HSE06 run on MoAg3Br2Cl6 (#12) finished: largest sphere-integrated Mo moment magnitude = 1.79 μB, largest sphere-integrated Ag moment magnitude = 0.25 μB, largest sphere-integrated Br moment magnitude = 0.22 μB
HSE06 run on Rb3Ag2CrCl9 (P-3m1) finished: largest sphere-integrated Cr moment magnitude = 2.82 μB, largest sphere-integrated Ag moment magnitude = 0.18 μB, largest sphere-integrated Cl moment magnitude = 0.15 μB
HSE06 run on MoTlCl5 (#2) finished: largest sphere-integrated Mo moment magnitude = 1.37 μB
HSE06 run on C6H14Cl2CuN6O4 (#14) finished: largest sphere-integrated Cu moment magnitude = 0.69 μB
HSE06 run on Mn2Tl3Cl2F5 (#139) finished: largest sphere-integrated Mn moment magnitude = 4.21 μB
HSE06 run on Cr2TcAsO6 (P1) finished: largest sphere-integrated Cr moment magnitude = 3.02 μB, largest sphere-integrated Tc moment magnitude = 1.49 μB, largest sphere-integrated O moment magnitude = 0.11 μB
HSE06 run on RuNiSr4O8 (#65) finished: largest sphere-integrated Ru moment magnitude = 1.63 μB, largest sphere-integrated Ni moment magnitude = 1.03 μB, largest sphere-integrated O moment magnitude = 0.17 μB
HSE06 run on Mn3GeBr8 (#166) finished: largest sphere-integrated Mn moment magnitude = 4.57 μB
HSE06 run on V3Cs2O8 (#100) finished: largest sphere-integrated V moment magnitude = 0.68 μB
HSE06 run on Ti4GaSe8 (#166) finished: largest sphere-integrated Ti moment magnitude = 0.29 μB
HSE06 run on VRb2Br4Cl2 (#139) finished: largest sphere-integrated V moment magnitude = 0.96 μB
HSE06 run on CsNiPO4·6H2O (#216) finished: largest sphere-integrated Ni moment magnitude = 1.76 μB
HSE06 run on V3IBr7 (#8) finished: largest sphere-integrated V moment magnitude = 2.54 μB
HSE06 run on ULi2O3 (#65) finished: largest sphere-integrated U moment magnitude = 1.66 μB
HSE06 run on VLi5O4F (#9) finished: largest sphere-integrated V moment magnitude = 0.72 μB
HSE06 run on Cu(IO3)2·2H2O (#14) finished: largest sphere-integrated Cu moment magnitude = 0.79 μB